Simulation summary

Calculations on olivine-type CaYGaO₄ in Pnma with r²SCAN+rVV10 yield a net magnetic moment of 0.00 μB/atom.

Calculations on Ba1 Cd1 Se2 in Pnma with r²SCAN+rVV10 yield a net magnetic moment of 0.00 μB/atom.

Calculations on Cl1 F1 O6 Y2 Zr2 in R3̄m with r²SCAN+rVV10 yield a net magnetic moment of 0.00 μB/atom.

With r2SCAN meta-GGA, we obtain for Cu7 Li1 Pt4 in P2/m a net magnetic moment of 0.00 μB/atom.

With r²SCAN+rVV10, we obtain for Ba9Hg2Te9 in P4/mmm a net magnetic moment of 0.00 μB/atom.

With r2SCAN meta-GGA, we obtain for siliceous ferrierite (silica) in Immm a net magnetic moment of 0.00 μB/atom.

Calculations on As4 Ge3 Hf6 Pt7 in R3 with GGA-PBEsol yield a net magnetic moment of 0.00 μB/atom.

With r2SCAN meta-GGA, we obtain for O13 Sr6 Te2 in P1 a net magnetic moment of 0.00 μB/atom.

Calculations on rock-salt BaS in Fm-3m with r2SCAN meta-GGA yield a net magnetic moment of 0.00 μB/atom.

With r2SCAN meta-GGA, we obtain for C21 Sc17 Ta4 Ti4 in P1̄ (remark: the magnetic order is undecided) a net magnetic moment of 0.06 μB/atom.

With r2SCAN meta-GGA, we obtain for Pt7 Y6 Zn1 in R3̄ a net magnetic moment of 0.00 μB/atom.

With HSE06 hybrid DFT, we obtain for Bi2 In1 O7 Ta1 in Imma a net magnetic moment of 0.00 μB/atom.

Calculations on cesium tetrathiotungstate (Cs₂WS₄) in Pnma with HSE06+D3 yield a net magnetic moment of 0.00 μB/atom.

Calculations on Mg2 O3 Ti1 in P6̄m2 with r2SCAN meta-GGA yield a net magnetic moment of 0.00 μB/atom.

Calculations on AlSiNTe2 in P3m1 with r²SCAN+rVV10 yield a net magnetic moment of 0.00 μB/atom.

Calculations on Mg2 Rh2 Sr1 in I4/mmm with r2SCAN meta-GGA yield a net magnetic moment of 0.00 μB/atom.

Calculations on H1 Se16 W8 in P6̄m2 with r2SCAN meta-GGA yield a net magnetic moment of 0.00 μB/atom.

Calculations on Li2 N8 Sc2 Th1 Zr4 in P3̄m1 with r2SCAN meta-GGA yield a net magnetic moment of 0.00 μB/atom.

With r2SCAN meta-GGA, we obtain for Fe2TiSi in Cm a net magnetic moment of 0.79 μB/atom.

Calculations on Nd2GeO5 in P21/c with r2SCAN meta-GGA (remark: 4f moments left out) yield a net magnetic moment of 0.00 μB/atom.

With r2SCAN meta-GGA, we obtain for Cu1 Ge1 Pt14 in P4/mmm a net magnetic moment of 0.00 μB/atom.

Calculations on chromium disulfide (CrS₂) in P3̄m1 with r²SCAN+rVV10 yield a net magnetic moment of 0.71 μB/atom.

Calculations on Hf1 S5 Y2 in C2/m with HSE06 hybrid DFT yield a net magnetic moment of 0.00 μB/atom.

Calculations on GaTeI in Pbca with r2SCAN meta-GGA yield a net magnetic moment of 0.00 μB/atom.

With r²SCAN+rVV10, we obtain for lanthanum disilicide (LaSi₂) in P6/mmm a net magnetic moment of 0.00 μB/atom.

With r2SCAN meta-GGA, we obtain for B-site ordered inverse spinel nickel ferrite in P4₁22 a net magnetic moment of 0.29 μB/atom. When NiFe2O4 (inverse spinel, Fd-3m) is measured, the saturation moment per atom is 0.321 μB (saturation at absolute zero).

With r²SCAN+rVV10, we obtain for Hg16 Li4 Mn2 Se32 Zn13 in Cmm2 (remark: the magnetic order is undecided) a net magnetic moment of 0.00 μB/atom.

Calculations on KLiSn2 in I41/acd with DFT-LDA yield a net magnetic moment of 0.00 μB/atom.

Calculations on Ge2 S1 Se1 in R3m with r²SCAN+rVV10 yield a net magnetic moment of 0.00 μB/atom.

With r2SCAN meta-GGA, we obtain for As2 Ir2 K1 Mn4 in P4/mmm a net magnetic moment of 0.00 μB/atom.

Calculations on Bi3 O2 Se3 in I4/mmm with r²SCAN+rVV10 yield a net magnetic moment of 0.00 μB/atom.

With r2SCAN meta-GGA, we obtain for C5 Mo3 Zr2 in P6₃/mmc a net magnetic moment of 0.00 μB/atom.